DFT results

| compound | symmetry | system | method | E_sol(S_C) [eV] | solution energy of S on the C site at saturation [eV] | volume change per S atom substituting for C [Å3] |
|---|---|---|---|---|---|---|
| V12Al3C8 | P63/mcm | dilute S solute | r2SCAN | 0.43 | 2.85 | 8.8 |